| Compound | Symmetry | Case | Functional | Remark | Average nearest-neighbor outward relaxation at the defect site [Å] | Displacement d_max of the most displaced host atom [Å] |
|---|---|---|---|---|---|---|
| tetragonal ScHfPt6 | P4/mmm, No. 123 | neutral platinum vacancy (next to 4 Hf and 8 Pt), 32-atom supercell | r2SCAN | - | -0.044 | 0.064 |
| monoclinic CaCu12 | C2/m, No. 12 | neutral copper vacancy (site 2 of 3), 26-atom supercell | r2SCAN | - | -0.001 | 0.237 |
| tetragonal Ta2TiC2Si | I4mm, No. 107 | neutral titanium vacancy, 30-atom supercell | r2SCAN | - | 0.059 | 0.160 |
| tetragonal VFeIrRh | I-4m2, No. 119 | neutral iron-on-rhodium antisite defect, 32-atom supercell | PBEsol | doubtful | -0.034 | 0.062 |
| tetragonal Ti4Nb4Zn | I4/mmm, No. 139 | neutral niobium-on-titanium antisite defect, 27-atom supercell | r2SCAN | - | 0.006 | 0.054 |
| hexagonal CrCo3 | P6_3/mmc, No. 194 | neutral cobalt-on-chromium antisite defect, 24-atom supercell | PBEsol | doubtful | 0.005 | 0.007 |
| monoclinic Mg2HgZn2Se5 | Cm, No. 8 | neutral zinc vacancy (site 1 of 2), 30-atom supercell | r2SCAN | - | 0.024 | 0.153 |
| orthorhombic InGa3As2Sb2 | Pmm2, No. 25 | neutral gallium vacancy (site 1 of 2), 32-atom supercell | r2SCAN | - | -0.251 | 0.522 |
| tetragonal Fe11Co5 | P4/mmm, No. 123 | neutral cobalt vacancy (site 1 of 3), 32-atom supercell | r2SCAN | - | -0.076 | 0.076 |
| monoclinic Mg2Au4Sn | C2/m, No. 12 | neutral gold vacancy (next to 8 Au and 6 Mg), 42-atom supercell | r2SCAN | - | -0.107 | 0.699 |
| trigonal Zr3Se2Te4 | P-3m1, No. 164 | neutral selenium vacancy, 36-atom supercell | r2SCAN+D3(BJ) | - | 0.337 | 0.403 |
| Sc4SiAsS2 | P2/m | neutral As-on-S antisite (site 2 of 2), 32-atom cell | r2SCAN | - | 0.001 | 0.017 |
| trigonal Pt4SSe2Te5 | P3m1, No. 156 | neutral selenium vacancy (site 2 of 2), 36-atom supercell | r2SCAN+rVV10 | - | 0.044 | 0.112 |
| trigonal Mg3ScZn8 | P3m1, No. 156 | neutral scandium-on-zinc antisite defect (site 4 of 4), 36-atom supercell | r2SCAN | - | 0.075 | 0.150 |
| tetragonal TaW5Mo2 | I4/mmm, No. 139 | neutral tungsten vacancy (next to 8 W), 32-atom supercell | r2SCAN | - | -0.024 | 0.025 |
| tetragonal Y2Au3Al4Sn | P-4m2, No. 115 | neutral aluminum-on-yttrium antisite defect, 40-atom supercell | r2SCAN | - | -0.001 | 0.111 |
| tetragonal W2Ir9Pt | P4/mmm, No. 123 | neutral tungsten-on-iridium antisite defect (site 3 of 4), 48-atom supercell | r2SCAN | - | 0.003 | 0.031 |
| orthorhombic USeTe | Pnma, No. 62 | neutral uranium vacancy, 24-atom supercell | PBEsol | - | 0.007 | 0.177 |
| tetragonal BaFe2C2 | I4/mmm, No. 139 | neutral iron vacancy, 25-atom supercell | PBEsol | - | 0.101 | 0.102 |
| tetragonal ScAu4Zn3 | P4/mmm, No. 123 | neutral scandium-on-gold antisite defect, 32-atom supercell | r2SCAN | - | -0.012 | 0.242 |
| NiSe | P-3m1 | neutral Ni vacancy, 36-atom cell | r2SCAN+rVV10 | - | -0.079 | 0.092 |
| monoclinic Ag2Zn3Al2 | C2/m, No. 12 | neutral zinc vacancy (next to 4 Ag, 3 Al and 5 Zn), 28-atom supercell | r2SCAN | - | -0.030 | 0.108 |
| orthorhombic Au2Ag | Pnma, No. 62 | neutral gold-on-silver antisite defect, 24-atom supercell | r2SCAN | - | 0.005 | 0.012 |
| Cr3CAs | Cmcm | neutral Cr-on-As antisite, 30-atom cell | PBEsol | not the ground state | -0.034 | 0.173 |
| triclinic In4Ga3PAs6 | P1, No. 1 | neutral arsenic-on-gallium antisite defect (site 2 of 3), 28-atom supercell | r2SCAN | - | 0.127 | 0.170 |
| monoclinic Ti2IrO5 | C2/m, No. 12 | neutral titanium vacancy (site 1 of 2), 48-atom supercell | r2SCAN | - | 0.238 | 0.492 |
| monoclinic Cd4Zn2S5Te | Cm, No. 8 | neutral cadmium vacancy (site 2 of 4), 24-atom supercell | r2SCAN | - | -0.016 | 0.170 |
| orthorhombic InAlPAs | I2_12_12_1, No. 24 | neutral phosphorus vacancy, 32-atom supercell | r2SCAN | - | -0.137 | 0.523 |
| rhombohedral ScZn3GaO6 | R3m, No. 160 | neutral oxygen vacancy (site 1 of 6), 33-atom supercell | HSE06 | - | -0.116 | 0.117 |
| hexagonal TiTaMo2Co12 | P-6m2, No. 187 | neutral titanium-on-molybdenum antisite defect, 48-atom supercell | r2SCAN | - | 0.013 | 0.016 |
| monoclinic Sc8AgGa2 | C2/m, No. 12 | neutral gallium vacancy, 33-atom supercell | PBEsol | - | -0.122 | 0.929 |
| monoclinic SnSi3Ge4 | Pm, No. 6 | neutral silicon vacancy (site 1 of 6), 32-atom supercell | r2SCAN | - | -0.161 | 0.463 |